Computed values

Crystal & Space group & Case & Functional & Result \\
\hline
Bi$_{4}$GeTe$_{7}$ & P-3m1 & - & HSE06+SOC & intrinsic S$_{aa}$(600 K) 0 μV K⁻¹; intrinsic S$_{aa}$(900 K) -10 μV K⁻¹; Seebeck coefficient along c at zero doping and T = 300 K 146 μV K⁻¹; Seebeck coefficient along c at zero doping and T = 600 K 299 μV K⁻¹; Seebeck coefficient along c at zero doping and T = 900 K 260 μV K⁻¹ \\
Pt5IrSe12 & C2/m & 193Ir Mössbauer spectrum & r2SCAN+rVV10 & quadrupolar splitting for Ir 1.93 mm/s; iridium electric field gradient (V$_{zz}$) 12.5 ×10²¹ V/m²; EFG asymmetry parameter η at the Ir site 0.01 \\
Ca-Au-Ga compound Ca$_{8}$Au$_{2}$Ga & Cm & - & r²SCAN & gold electric field gradient (V$_{zz}$) 7.03 ×10²¹ V/m²; EFG asymmetry parameter η at the Au site 0.24; absolute value of the nuclear quadrupole coupling constant of gold 92.9 MHz; frequency of the uppermost Au NQR line 46.9 MHz \\
(NH$_{4}$)$_{2}$C$_{2}$O$_{4}$·H$_{2}$O & P2$_{1}$2$_{1}$2 & - & r2SCAN+rVV10 & square root of the a-axis mean-square displacement of O at 298 K 0.123 Å; root-mean-square displacement of oxygen atoms along b at 298 K 0.137 Å; √⟨u_c²⟩ of O at 298 K 0.190 Å; square root of the a-axis mean-square displacement of N at 298 K 0.138 Å; root-mean-square displacement of nitrogen atoms along b at 298 K 0.132 Å; √⟨u_c²⟩ of N at 298 K 0.143 Å \\